Computed values

tetragonal Zr2AuZn (P4mm, No. 99) by HSE06 → calculated band gap 0.00 eV
monoclinic W3Ge5As (C2, No. 5) by PBEsol → calculated band gap 0.00 eV
trigonal LaIn2Ge2 (P-3m1, No. 164) by r2SCAN → calculated band gap 0.00 eV
Sn7Se2Te5 (C2/m) by HSE06 → calculated band gap 0.00 eV
hexagonal PF5 (phosphorus(V) fluoride) (P6_3/mmc, No. 194), pressurized to 1.5 GPa by revM11 → calculated band gap 15.94 eV
CsCl-type CoGa, uniaxial [001] strain of +1% by LAK → calculated band gap 0.00 eV
Cs2SeCl4Br2 (I4/mmm), -3% biaxial strain in the (001) plane by HSE06 → calculated band gap 2.89 eV
orthorhombic MgGeAs2 (magnesium germanium arsenide) (Pna2_1, No. 33) by DD-r2SCANH → calculated band gap 1.76 eV
rhombohedral MgZnSeTe (R3m, No. 160), (0001) plane strained biaxially by +1.6%, remaining dimensions unchanged by r2SCAN → calculated band gap 2.07 eV
AsTaO4 (I41/a) by HISS → calculated band gap 3.61 eV
MgHg2Te3 (Imm2) by evGW0@r2SCAN → calculated band gap 1.11 eV
rhombohedral Sr2Au3Pb (R-3m, No. 166) by HSE06 → calculated band gap 0.00 eV
orthorhombic LaYGaGe (Amm2, No. 38) by HSE06 → calculated band gap 0.00 eV
cubic TiNiCuAl (F-43m, No. 216), (001) plane strained biaxially by +1%, remaining dimensions unchanged by HSE12s → calculated band gap 0.00 eV
tetragonal Pb3Zn2Te5 (I-4m2, No. 119) by r2SCAN+rVV10 → calculated band gap 0.32 eV
trigonal GaAl5N6 (P3m1, No. 156), uniaxially strained by -3% along [0001], zero transverse strain by HSE06 → calculated band gap 4.19 eV
tetragonal Sr3Al2O6 (tristrontium aluminate) (I4/mmm, No. 139), under biaxial strain of -0.8% in the (001) plane by HSE06 → calculated band gap 3.59 eV [expt.: unstrained Sr3Al2O6 (Pa-3): band gap = 6.3 eV]
alpha-ThSi2-type lanthanum digermanide by HSEsol → calculated band gap 0.00 eV [expt.: band gap = 0 eV (ThSi2 type (tI12), a metal, no gap)]
rhombohedral KLi2AsBr6 (R-3, No. 148) by HSE06 → calculated band gap 3.95 eV
half-Heusler YNiSb by LDA → calculated band gap 0.30 eV
trigonal GeH (germanium monohydride) (P-3m1, No. 164), at the lattice parameters of SiH by r2SCAN+rVV10 → calculated band gap 1.83 eV
monoclinic Ca2HfSnO6 (C2/m, No. 12) by PBEsol0 → calculated band gap 6.55 eV
tetragonal AlB3N4 (P-4m2, No. 115), uniaxial [110] strain of +3% by HSE06 → calculated band gap 4.61 eV
MgPb2SnTe4 (P2/m) by r2SCAN → calculated band gap 0.31 eV